DFT results

formula  system  theory  net Bader charge on the Ni atom [e]  Q_Bader(ligands, total) [e]  distance the Ni atom is displaced outwards [Å]  minimum Ni-surface bond length [Å]  no. of Ni-surface bonds left
(10-14) surface of NiCl2  top Ni atom (originally bonded to 5 Cl) carrying 1 CO, surface area of 1.44 nm² per cell  r²SCAN+rVV10  1.12  0.02  0.23  2.36  5